Q: What does r2SCAN+rVV10 give for trigonal Ca3MgTe4 [P-3m1, #164]?
A: The energy of formation is -1.66 eV per atom.

Task: estimate the r2SCAN+rVV10 result for trigonal RbNa2Al4Ti6N13 [P3m1, #156].
Answer: energy of formation -1.53 eV per atom

Q: What does DFT (r2SCAN) give for orthorhombic CuMg2AlS4 [Pmn21, #31]?
A: The energy of formation is -1.30 eV per atom.

Task: estimate the r2SCAN+rVV10 result for trigonal Na2Ba4O5 [P-3m1, #164].
Answer: energy of formation -2.43 eV per atom

Task: estimate the r2SCAN+rVV10 result for CuZn2GaTe4 [I-42m].
Answer: energy of formation -0.42 eV per atom

Task: estimate the r2SCAN+rVV10 result for rhombohedral Ti3C2O2 [R-3m, #166].
Answer: energy of formation -1.91 eV per atom

Task: estimate the DFT (r2SCAN) result for monoclinic LiGdGe28Te6Se24 [Pm, #6].
Answer: energy of formation -0.24 eV per atom

Q: What does DFT (r2SCAN) give for monoclinic Sr2Pd5Pt2CuSi8 [C2, #5]?
A: The energy of formation is -0.61 eV per atom.

Task: estimate the r2SCAN+rVV10 result for HgZnGa2As2Se2 [Pm].
Answer: energy of formation -0.48 eV per atom

Task: estimate the hybrid DFT (HSE06) result for tetragonal Cs3Cu2AlSn2S8 [P422, #89].
Answer: energy of formation -0.91 eV per atom

Task: estimate the hybrid DFT (HSE06) result for tetragonal LaAsO4 (lanthanum arsenate) [I41/a, #88].
Answer: energy of formation -2.48 eV per atom
When LaAsO4 (P21/c) is measured, the formation enthalpy is -1556.9 kJ/mol (298 K).

Task: estimate the DFT (r2SCAN) result for tetragonal LiAgCdGeS4 [I-4, #82].
Answer: energy of formation -0.73 eV per atom